First-principles data

Compound; Space group; Case; Theory; Remark; Defect formation energy [eV]
Y2CuSe; P21/m; neutral Se vacancy, 32-atom cell, from the pure elements; DFT (PBEsol); -; 4.21
CdPb3Sn3Te7; P1, No. 1; neutral missing Sn atom (site 2 of 3), 28-atom supercell, referenced to the pure elements; PET-MAD-S 1.6 (machine-learned potential); -; 0.56
Cd5Se2Te6Zn3; R3m, No. 160; neutral missing Zn atom (next to 3 Se and 1 Te), 48-atom supercell, referenced to the pure elements; DFT (PBEsol); -; 2.22
Ir3LaZn2; P6/mmm, No. 191; neutral Zn interstitial, 36-atom supercell, referenced to the pure elements; N12; doubtful: it includes the strain energy of another functional's geometry; -0.49
BaPPd; P-6m2, No. 187; neutral Pd on the P site, 24-atom supercell, referenced to the pure elements; DFT (PBEsol); -; 1.92
ferric phosphate; P-1, No. 2; neutral missing O atom (site 3 of 4), 36-atom supercell, referenced to the pure elements; r2SCAN+rVV10; doubtful: it includes the strain energy of another functional's geometry; 4.56
Al2B6Sc; P6/mmm, No. 191; neutral Al on the B site, 54-atom supercell, referenced to the pure elements; r2SCAN+D3(BJ); -; 4.24
In2LaPd9; P4/mmm, No. 123; neutral missing Pd atom (site 2 of 4), 24-atom supercell, referenced to the pure elements; r2SCAN meta-GGA; -; 1.16
B2Ni3Pt2; C2/m, No. 12; neutral missing B atom, 35-atom supercell, referenced to the pure elements; PET-OMat-S (machine-learned potential); -; 0.78
ordered In0.75Al0.25N; Pc, No. 7; neutral missing N atom (site 2 of 4), 32-atom supercell, referenced to the pure elements; r2SCAN+rVV10; -; 2.39
Au2Ba6IrPt; R3, No. 146; neutral missing Ba atom (site 1 of 2), 30-atom supercell, referenced to the pure elements; r2SCAN meta-GGA; -; 2.41
Al3GaIn3P7; Imm2, No. 44; neutral missing In atom (site 3 of 3), 28-atom supercell, referenced to the pure elements; MACE-MPA-0 (machine-learned potential); -; 3.52
AgHf2NZr; P4/mmm, No. 123; neutral Hf on the Zr site, 30-atom supercell, referenced to the pure elements; r2SCAN+SOC; doubtful: it includes the strain energy of another functional's geometry; 0.11
NbOCl2Br; C2; neutral Nb vacancy, 30-atom cell, from the pure elements; GAM; doubtful: it includes the strain energy of another functional's geometry; 8.72
AlCuMg14; P-6m2, No. 187; neutral missing Mg atom (next to 2 Al and 10 Mg), 48-atom supercell, referenced to the pure elements; MS0; doubtful: it includes the strain energy of another functional's geometry; 0.85
WSeS; P-6m2; neutral S vacancy, 24-atom cell, from the pure elements; PET-OMat-S (machine-learned potential); doubtful: it includes the strain energy of another functional's geometry; 3.21
Ga4InTe7; Pmn21, No. 31; neutral missing Ga atom (site 1 of 2), 24-atom supercell, referenced to the pure elements; r2SCAN meta-GGA; -; 1.93
HfNiZn11; P-1, No. 2; neutral missing Zn atom (next to 2 Ni and 8 Zn), 26-atom supercell, referenced to the pure elements; r2SCAN meta-GGA; -; 1.06
CaNi4Sn2Sr; P-6m2, No. 187; neutral missing Ni atom (7-fold site), 32-atom supercell, referenced to the pure elements; r2SCAN meta-GGA; -; 0.23
Al2NTi6; P-3m1, No. 164; neutral Al on the Ti site, 27-atom supercell, referenced to the pure elements; r2SCAN meta-GGA; -; 0.31
BiTeU; P4/nmm, No. 129; neutral U on the Bi site, 24-atom supercell, referenced to the pure elements; MACE-MPA-0 (machine-learned potential); -; 1.33
YNbSn; P4/nmm; neutral Nb-on-Y antisite, 24-atom cell, from the pure elements; DFT (PBEsol); -; 1.63
IrSc4Zn3; P4/mmm, No. 123; neutral missing Zn atom (site 1 of 3), 32-atom supercell, referenced to the pure elements; r2SCAN meta-GGA; -; 1.52
La4Zn2In; R-3m; neutral O interstitial, 28-atom cell, from the pure elements; DFT (PBEsol); -; -4.91
H2HfTe; R3m, No. 160; neutral missing H atom (site 1 of 2), 64-atom supercell, referenced to the pure elements; MACE-MPA-0+D3(BJ) (machine-learned potential); -; 0.81
SnPt4S10; C2/m; neutral S vacancy (site 1 of 5), 30-atom cell, from the pure elements; rVV10; -; 2.03
RbSe8Ti5; C2/m, No. 12; neutral missing Ti atom (site 3 of 3), 28-atom supercell, referenced to the pure elements; rev-vdW-DF2; doubtful: it includes the strain energy of another functional's geometry; 2.25
Mo3Pd13; Amm2, No. 38; neutral missing Mo atom (next to 1 Mo and 11 Pd), supercell of 32 atoms, under molybdenum-rich conditions; MS1; doubtful: it includes the strain energy of another functional's geometry; 1.69
AgNi4Zr; F-43m, No. 216; neutral Ag on the Ni site, 24-atom supercell, referenced to the pure elements; r2SCAN meta-GGA; -; 1.27
Cd3Mg3S2Se4; Cm, No. 8; neutral missing Mg atom (site 2 of 3), 36-atom supercell, referenced to the pure elements; DFT (PBEsol); doubtful; 5.25
AsITe; P21/m, No. 11; neutral As on the I site, 24-atom supercell, referenced to the pure elements; rVV10; -; 2.27
NiPdZn5; P4/mmm, No. 123; neutral missing Ni atom, 28-atom supercell, referenced to the pure elements; HSE06 hybrid DFT; doubtful: it includes the strain energy of another functional's geometry; 0.70